Simulation summary

formula  system  functional  remark  R(Ge-C) in the transition-state geometry, new bond [Å]  R(H-C) in the transition-state geometry, new bond [Å]  d(Ge–H) at the TS (bond cleaved) [Å]  lower bound on the imaginary frequency of the transition state [cm⁻¹]
otherwise hydrogen-covered (0001) face of 4H-SiC with bilayer steps  reaction GeH4(g) → GeH3* + H* (dissociative adsorption) at two neighbouring atoms of a step's edge (bare C and bare C), cell cross-section 2.62 nm² parallel to the surface  r2SCAN+rVV10  its electronic state is in doubt; the saddle covers only part of the step  4.39  1.68  1.63  429